Simulation summary

With DFT (PBEsol), we obtain for the band of the Si-O stretch of OH bonded to Si (mixed with the antisymmetric Si-O stretch of OH bonded to Si; bend of OH bonded to Si; the higher in wavenumber of 2 such; one mode per cell) on OH-terminated amorphous SiO$_{2}$ (4.1 OH nm⁻²) (1.5 nm² supercell) (remark: one small patch, and a learned potential made the glass) a mean bond length ⟨r⟩ of the stretching bonds of 1.600 Å.